Calculated properties

## InLiO, (110)-cut slab, slab thickness of about 9 Å, indexed in the ordered cell, In atoms nearest the surface replaced with Tl
PBE results
avg. NN distance rNN: 2.125 Å
thickness excluding van der Waals radii: 7.182 Å
substituent–host NN distance in the slab: 2.262 Å

## trigonal YScInN3(11-20) surface (P3m1), film thickness 10.1 Å
PBE results
ionization energy: 3.7 eV

## SnPt2S3Se3, free-standing 2D crystal
PBE results
remark: doubtful
ionization energy: 5.6 eV

## WMo2S6, free-standing 2D crystal
PBEsol results
a-axis length: 5.443 Å
thickness excluding van der Waals radii: 3.124 Å

## K2TaBiO6 (Fm-3m)
SevenNet-l3i5 (machine-learned potential) results
formation energy: -1.9 eV per atom

## orthorhombic HfTaSi (Amm2), yttrium-on-hafnium substitution (YHf) (next to 6 Si and 4 Ta), 12.5% Y-doped
PBE results
remark: doubtful: the average over energy may be far from the value at the Fermi level itself, and can even change the other way
DOS within ~0.4 eV of EF: 0.682 states/eV per atom

## CdZnS2 (P-4m2), neutral S interstitial, 32-atom cell, from the pure elements
PBEsol results
formation enthalpy: 1.5 eV

## MnP-type iridium monosilicide(001) surface (Pnma), film thickness 12.5 Å
PBEsol results
surface energy γ: 2.5 J/m²

## orthorhombic HfZr3CN3 (Amm2), neutral vacancy on the carbon sublattice (VC), 32-atom cell, chemical potentials of the pure elements
PBE results
remark: doubtful: it includes the strain energy of another functional's geometry
formation enthalpy: 1.8 eV

## monoclinic BaSbCl (Cc)
PET-OMat-S+D3(BJ) (machine-learned potential) results
mean atomic volume: 37 Å^3/atom

## hexagonal manganese bismuth (P63/mmc)
LDA results
total magnetic moment per atom: 1.7 μB per atom
experiment: saturation moment per atom = 1.98 μB (NiAs type, annealed above 200 C)

## hexagonal SbNbS4 (P-6m2), hafnium-on-niobium substitution (HfNb), 1-in-4 replacement
PBE+D3(BJ) results
substitutional energy: -0.8 eV